Ti5Si3 (P63/mcm), N trapped at a vacancy of Ti, the lowest of the inequivalent Ti sites, N next to 5 Ti, including the vacancy's formation, N taken from NH3 with release of H2, removed Ti referred to the pure element / r2SCAN+rVV10 on rescaled r2SCAN geometries (remark: not checked against measurements; a site further from the vacancy may bind it more) / dissolution energy neglecting zero-point vibrations 1.04 eV / E_sol incl. r2SCAN ZPE 0.60 eV
IrAl (Pm-3m), K on Ir's site / PBEsol on r2SCAN geometries (remark: not checked against measurements) / solution energy of K relative to bulk K and bulk Ir 6.09 eV
orthorhombic zirconium disilicide (ZrSi2) (Cmcm, No. 63), Nb-on-Si substitution, lowest-energy inequivalent site, rich limits bounded by the elemental phases or spontaneous vacancy formation, competing compounds not considered / r2SCAN meta-GGA (remark: not checked against measurements) / dissolution energy of Nb from bulk Nb (Zr-rich) 0.55 eV / dissolution energy of Nb from bulk Nb (Si-rich) 1.34 eV
cubic titanium carbide (TiC) (Fm-3m, No. 225), K-on-Ti substitution / PBEsol on r2SCAN geometries (remark: not checked against measurements) / solution energy of K relative to bulk K and bulk Ti 11.70 eV
orthorhombic titanium disilicide (TiSi2) (Cmcm, No. 63), Al-on-Si substitution, lowest-energy inequivalent site, rich limits bounded by the elemental phases or spontaneous vacancy formation, competing compounds not considered / PBEsol on r2SCAN geometries (remark: not checked against measurements) / dissolution energy of Al from bulk Al (Ti-rich) -0.90 eV / dissolution energy of Al from bulk Al (Si-rich) 0.11 eV
hexagonal tantalum disilicide (TaSi2) (P6222, No. 180), Be-on-Si substitution, chemical potentials bounded by the elemental phases or spontaneous vacancy formation, competing compounds not considered / RPBE on r2SCAN geometries (remark: not checked against measurements) / dissolution energy of Be from bulk Be (Ta-rich) -0.29 eV / dissolution energy of Be from bulk Be (Si-rich) 0.37 eV
NiAl (Pm-3m), Ca on Al's site, rich limits set by the pure elements or spontaneous vacancies, ignoring other compounds / optB86b-vdW on r2SCAN geometries (remark: not checked against measurements) / dissolution energy of Ca from bulk Ca (Ni-rich) 1.11 eV / dissolution energy of Ca from bulk Ca (Al-rich) 2.17 eV
cubic molybdenum (Mo) (Im-3m, No. 229), substitutional Ir dopant / RPBE on r2SCAN geometries (remark: not checked against measurements) / Ir defect formation energy (reference: elemental bulk Ir) 0.32 eV